Computed values

Within rev-vdW-DF2, GeBi2Se4 in R3m is found to have a harmonic mean of the directional hole effective masses of 0.424 m₀. ordered Bi2S1.5Te1.5 in Cm was studied in optB86b-vdW, where its harmonic mean of the directional hole effective masses equals 0.313 m₀. Within PBE, ordered Ge0.5Si2.5N4 in Pm is found to have a harmonic mean of the directional hole effective masses of 1.111 m₀. Within LDA, a 2D sheet of tetragonal copper monoiodide (1L nanosheet) (remark: doubtful) is found to have a harmonic mean of the directional hole effective masses of 0.684 m₀. Within PBE, ScInGa2O6 in Cm (remark: doubtful) is found to have a harmonic mean of the directional hole effective masses of 1.208 m₀. Within BLYP+D3, Cd6S5Se in P1 is found to have a harmonic mean of the directional hole effective masses of 0.335 m₀. Within PW91, ordered Zr0.5Hf0.5Ge0.5Si0.5O4 in Pmmm is found to have a harmonic mean of the directional hole effective masses of 2.502 m₀. Within GLLB-SC, a 2D sheet of ordered SnS1.5Se0.5 in Cm (2 ML) is found to have a harmonic mean of the directional hole effective masses of 0.469 m₀. InGaS2 in R3m was studied in LDA, where its harmonic mean of the directional hole effective masses equals 0.255 m₀. A 2D sheet of 2H-molybdenum(IV) telluride in P6_3/mmc (1L nanosheet) was studied in rev-vdW-DF2 (remark: doubtful), where its harmonic mean of the directional hole effective masses equals 0.707 m₀. SnPtS4 in P2/m was studied in r²SCAN+rVV10, where its harmonic mean of the directional hole effective masses equals 0.505 m₀. ordered Mg0.75Zn0.25F2 in Immm was studied in r2SCAN (remark: doubtful), where its harmonic mean of the directional hole effective masses equals 2.182 m₀. ordered W0.5Mo0.5O3 in Pmc2_1 was studied in r²SCAN+rVV10, where its harmonic mean of the directional hole effective masses equals 1.714 m₀. Within GLLB-SC, ordered Zn0.5Cd0.5CO3 in R-3 is found to have a harmonic mean of the directional hole effective masses of 2.014 m₀. Mg4AsCl5 in P-62m was studied in SCAN (remark: doubtful), where its harmonic mean of the directional hole effective masses equals 4.263 m₀. ordered GeS0.25Te0.5Se0.25 in Pm was studied in rVV10, where its harmonic mean of the directional hole effective masses equals 0.572 m₀, its Hill shear modulus equals 12.23 GPa, its modulus of elasticity (Hill average) equals 31.71 GPa, its highest Gamma-point phonon wavenumber of the calculated cell equals 276.1 cm^-1 and its ν_VRH equals 0.296. ScAl4InN6 in Cm was studied in PBE, where its harmonic mean of the directional hole effective masses equals 0.895 m₀ and its mixing energy relative to Sc5InN6 and Al5InN6 in the C2/m structure equals 58.83 meV atom⁻¹. Within PBE+D3(BJ), ordered In0.25Ga0.75Se in P1 is found to have a harmonic mean of the directional hole effective masses of 0.254 m₀. Within PBE+D3, KRb2Bi in F-43m (remark: doubtful: the gap is so narrow that the bands may be inverted) is found to have a harmonic mean of the directional hole effective masses of 0.811 m₀. LaB2O4Br in P-1 was studied in PBE, where its harmonic mean of the directional hole effective masses equals 1.565 m₀. Within PBE, La2AlGaO6 in R-3 (remark: doubtful) is found to have a harmonic mean of the directional hole effective masses of 1.671 m₀. Ge2SnN4 in Pm was studied in PBEsol (remark: doubtful), where its harmonic mean of the directional hole effective masses equals 3.117 m₀. ordered BaI0.25Cl1.75 in Pm was studied in LDA (remark: doubtful), where its harmonic mean of the directional hole effective masses equals 1.437 m₀. GaVC2 in R3m was studied in PBEsol, where its harmonic mean of the directional hole effective masses equals 0.880 m₀. Si2GeS6 in C2 was studied in PBE (remark: doubtful), where its harmonic mean of the directional hole effective masses equals 2.913 m₀. MnNiAs2O6 in R3m was studied in PBEsol (remark: doubtful), where its harmonic mean of the directional hole effective masses equals 0.609 m₀. Li2SbAsO6 in R3 was studied in mBJ (remark: doubtful), where its harmonic mean of the directional hole effective masses equals 3.965 m₀. A 2D sheet of WTeSe in C2/m (2 ML) was studied in PBE+D3(BJ) (remark: doubtful), where its harmonic mean of the directional hole effective masses equals 0.459 m₀. Within PBEsol, Pb2MoO5 in C2/m is found to have a harmonic mean of the directional hole effective masses of 2.476 m₀. Na4MgTe2Cl2 in I4/mmm was studied in r2SCAN, where its harmonic mean of the directional hole effective masses equals 0.545 m₀, its Hill shear modulus equals 15.54 GPa, its modulus of elasticity (Hill average) equals 39.46 GPa, its C11 equals 55.15 GPa and its C12 equals 22.78 GPa. Within PBE, Zr2SnGeSi2N8 in Pm (remark: doubtful) is found to have a harmonic mean of the directional hole effective masses of 1.665 m₀. Within r2SCAN, TaVSb2O10 in Cm is found to have a harmonic mean of the directional hole effective masses of 2.199 m₀.